Calculated properties

ordered Ga0.5Al0.5As (Pmn21, #31) / RPBE (remark: doubtful: it includes the strain energy of another functional's geometry) / energy relative to the Cm order: -0.308 meV/atom
Sc2GeSiO7 (C2/m, #12), C2/m ordering, 0% unlike pairs / PBE0 (remark: doubtful: it includes the strain energy of another functional's geometry) / energy relative to the Cm order: 3.059 meV/atom
Li3PSeS3 (Ama2, #40) / HSE06 hybrid DFT (remark: doubtful: it includes the strain energy of another functional's geometry) / energy relative to the Cm order: 3.163 meV/atom
GeSiN2O (Cc, #9) / HSE06 hybrid DFT (remark: doubtful: it includes the strain energy of another functional's geometry) / energy relative to the Cm order: 6.464 meV/atom